MACE-MPA-0 (machine-learned potential) run on Al₂CoIr₂FeSc₂ [#115] (remark: without LO-TO splitting) finished: highest optical phonon frequency at Γ = 317 cm-1
PET-OMat-S (machine-learned potential) run on Ni₅Co₂Ru₅ [#12] finished: bulk modulus = 218 GPa
HSE06 run on SnAg₂MgSe₄ [#121], -0.75% biaxial strain in the (110) plane finished: calculated smallest direct gap = 1.066 eV, total energy per atom referenced to zero strain = 0.739 meV per atom, half-trace of the in-plane stress tensor (compression negative) = -0.554 GPa
MACE-MPA-0 (machine-learned potential) run on TaCs₂OBr₅ [#107] (remark: without LO-TO splitting) finished: highest optical phonon frequency at Γ = 935 cm-1
PET-OMat-S (machine-learned potential) run on WNb₄ [#87] finished: ΔHf = 0.00 eV atom⁻¹
PBEsol run on ordered AuAlSe₀.₅S₁.₅ [#5], on the lattice of Ag2Al2SeS3 finished: average nearest-neighbor distance ⟨dNN⟩ = 2.320 angstrom
PBEsol run on BeHg₂STe₂ [#119] (remark: doubtful: the gap is so narrow that the bands may be crossed or inverted) finished: calculated smallest direct gap = 0.051 eV
LDA run on SnSi₂O₆ [#21], C222 order with 33% unlike pairs (remark: doubtful: it includes the strain energy of another functional's geometry) finished: ΔHf = -2.40 eV atom⁻¹
LDA run on NbBiSn₂O₆ [#146], +4.5% uniaxial strain along [11-20] finished: harmonic average of the effective mass of holes over crystal directions = 0.628 m_e
PET-MAD-S 1.6 (machine-learned potential) run on Zn₄CuIrBa₂ [#38] (remark: without LO-TO splitting) finished: highest optical phonon frequency at Γ = 185 cm-1
rVV10 run on CrCa₂O₃I [#129] finished: bulk modulus = 55 GPa
PBEsol+D3 run on AgCuS [Cmcm], -1% biaxial strain in the (001) plane (remark: doubtful: it relaxed to a cell whose proportions differ from the given one's by over 8%) finished: total energy per atom referenced to zero strain = 1.883 meV per atom, half-trace of the in-plane stress tensor (compression negative) = -1.856 GPa
AM05 run on CdSnZn2Te4 [Aem2] (remark: doubtful: it includes the strain energy of another functional's geometry) finished: energy relative to the I4̄ ordering = 2.884 meV per atom
PBEsol run on ordered Hf₀.₅Zr₀.₅VO₄ [#89] finished: magnetization M = 0.17 μB/atom
rev-vdW-DF2 run on MgCN₂ [#166], -3% uniaxial strain along [0001] finished: mean atomic volume = 10.8 Å^3/atom
LDA run on Cd₅MgSe₆ [#146] (remark: doubtful: it includes the strain energy of another functional's geometry) finished: ΔHf = -0.63 eV atom⁻¹
PET-MAD-S 1.6 (machine-learned potential) run on Cd2AuGaSe4 [I-42m] finished: ΔHf = -0.57 eV atom⁻¹
BEEF-vdW run on Ir₆ZrHfB [#216], +3% biaxial strain in the (001) plane, other dimensions held finished: DOS within ~0.2 eV of EF = 0.454 states/eV per atom
MACE-MPA-0 (machine-learned potential) run on TiCu₃Nb₂ [#194] finished: stiffness matrix element C44 = 42.38 GPa, ν (Hill average) = 0.353, longitudinal wave speed cL in a polycrystal = 5.072 km s⁻¹, polycrystalline transverse sound velocity = 2.419 km s⁻¹, θD from elastic constants = 330.1 K
r2SCAN run on SnAl₂BaO₆ [#123], on the lattice of BaTi2SnO6 finished: DOS within ~0.2 eV of EF = 0.347 states/eV per atom
r2SCAN run on Cu6BiSbSe8 [Amm2], +3.6% biaxial strain in the (001) plane finished: cell parameter a = 8.434 angstrom, length of lattice vector b = 8.344 angstrom, unit-cell parameter c = 10.70 angstrom, volumetric mass density = 5.928 g cm⁻³, average nearest-neighbor distance ⟨dNN⟩ = 2.443 angstrom, shortest Sb nearest-neighbour distance = 2.661 angstrom
r²SCAN+D3(BJ) run on CuSnBi [R-3m], on the lattice of NiSnBi finished: average nearest-neighbor distance ⟨dNN⟩ = 2.667 angstrom, avg. NN distance at the Cu site (7 neighbors) = 2.720 angstrom
GLLB-SC run on MgZn5Se6 [P-62m] finished: harmonic average of the effective mass of holes over crystal directions = 0.258 m_e
r2SCAN run on Sn₄Ni₃Pt₂ [#156] finished: ΔHf = -0.35 eV atom⁻¹